- silicon diphosphide, Se-for-P substitution (SeP) (site 2 of 4) in a sheet, 1/32 substitution: DFT-LDA (remark: doubtful) work function φ 4.35 eV
- SrHOBr (C2/m), (010) surface plane, film thickness 6.4 Å: HSE06 hybrid DFT extent of the slab's atomic coordinates along the surface normal 4.791 Å, shortest interatomic distance 0.956 Å
- Ba2MgAu6Si (R-3m): GGA-PBEsol (remark: doubtful) D(E) averaged from about 0.2 eV below to about 0.2 eV above E_F 0.366 states/eV per atom
- NaLaCoWO6 (P21/m): PBE0 computed maximum bandgap in the neighbourhood of the Fermi energy 3.731 eV, computed occupied-unoccupied gap 3.731 eV, largest single-site spin moment (m_max) 2.686 Bohr magnetons
- ZrV2B2 (I4/mmm), Nb-for-vanadium substitution (Nb_V), 1/10 substitution: N12 D(E) averaged from about 0.4 eV below to about 0.4 eV above E_F 0.523 states/eV per atom
- HgSnBi2 (Fm-3m), (110) surface plane, film thickness 10.8 Å: GGA-PBEsol specific surface energy 0.32 J m⁻²
- K3Pt2O4 (Cmcm), neutral vacant Pt site (VPt) (site 2 of 2), 36-atom supercell, referenced to the pure elements: PET-OMat-S (machine-learned potential) defect formation enthalpy ΔH_f 1.48 eV
- InGaN2, (100) film, film thickness ca. 8 Å, Miller–Bravais indices {11-20} in the hexagonal parent, Sc substitution at the outermost In positions: HSE06 hybrid DFT VBM depth below vacuum 5.07 eV
- ZrSc2Ir6Co3 (C2/m): r2SCAN meta-GGA (remark: doubtful: the cells may be in different spin or electronic states, so their differences needn't come from the stated change) energy relative to the composition-weighted average of ZrIr2Co and ScIr2Co in their P4/mmm forms -10.83 meV per atom
- Mg4Pd6BiSb (C2/m): MACE-MPA-0 (machine-learned potential) enthalpy of formation -0.61 eV atom⁻¹
- Ti2VSn2S10 (C2/m), sheet, 1-layer-thick film: rVV10 cleavage energy E_cl 0.39 J m⁻²
- Ga3Al5P8 (Amm2), neutral H at an interstitial site (H_i), calculated in a cell of 32 atoms: r2SCAN meta-GGA maximum displacement of a host atom from its unrelaxed position 0.959 Å
- PdCo2Ge2 (P4/mbm), (101) surface plane, film thickness 8.8 Å: r2SCAN meta-GGA (remark: doubtful) D(E) averaged from about 0.2 eV below to about 0.2 eV above E_F 0.476 states/eV per atom, spin polarization near the Fermi level 8.79 %, largest single-site spin moment (m_max) 1.764 Bohr magnetons
- RuPt12Pd3 (P4/mmm), neutral vacant Pt site (VPt) (site 4 of 5), calculated in a cell of 32 atoms: r2SCAN meta-GGA D(E) averaged from about 0.4 eV below to about 0.4 eV above E_F 1.386 states/eV per atom
- Ca2AgSi3 (Fmmm), Pt-for-Ag substitution (PtAg), 1/4 substitution: PET-MAD-S 1.6 (machine-learned potential) substitution energy -2.10 eV
- Ca2IrPdZn (Imm2): PET-MAD-S 1.6 (machine-learned potential) frequency of the lowest Γ-point optical mode (negative values denote imaginary frequencies) 104.2 cm⁻¹
- Hf4ZrSe8Te2, neutral Se vacancy (site 8 of 8) in a sheet, 30-atom cell: GGA-PBEsol thickness t measured between outermost atomic centres 3.688 Å, average outward displacement of the defect's nearest neighbors 0.367 Å, maximum displacement of a host atom from its unrelaxed position 0.428 Å
- GdCuIn (P-62m), (10-10) surface plane, film thickness 6.4 Å: r2SCAN meta-GGA D(E) averaged from about 0.2 eV below to about 0.2 eV above E_F 0.778 states/eV per atom, spin polarization near the Fermi level 45.26 %, largest single-site spin moment (m_max) 7.359 Bohr magnetons
- Fe2CoNi3 (Cmmm), (010) surface plane, film thickness 10.4 Å: MACE-MPA-0 (machine-learned potential) specific surface energy 2.59 J m⁻²
- Pd12In3Sn (P4/mmm), Ge-for-In substitution (GeIn) (site 1 of 2), 1/6 substitution: r2SCAN meta-GGA lattice parameter along the a axis 3.999 Å, c lattice constant 15.86 Å, avg. dopant–NN distance (12 neighbors) 2.775 Å, volumetric strain based on volume per atom -0.928 %
- SrLa2Ag (P4mm), neutral vacant La site (VLa) (next to 4 Ag, 8 La and 1 Sr), calculated in a cell of 32 atoms: r2SCAN+SOC D(E) averaged from about 0.4 eV below to about 0.4 eV above E_F 1.130 states/eV per atom
- In3AlP2As2 (P3m1), neutral vacant As site (VAs) (next to 4 In), calculated in a cell of 32 atoms: r2SCAN meta-GGA average outward displacement of the defect's nearest neighbors -0.119 Å, maximum displacement of a host atom from its unrelaxed position 0.620 Å
- Cs2GeBr6 (Fm-3m), (110) surface plane, film thickness 3.8 Å: HSE03 electron affinity χ 4.37 eV
- BaSc2Pt2 (I4/mmm), Zr substituting for Sc, 1 in 10: r2SCAN meta-GGA (remark: doubtful: the average over energy may be far from the value at the Fermi level itself, and can even change the other way) D(E) averaged from about 0.4 eV below to about 0.4 eV above E_F 0.812 states/eV per atom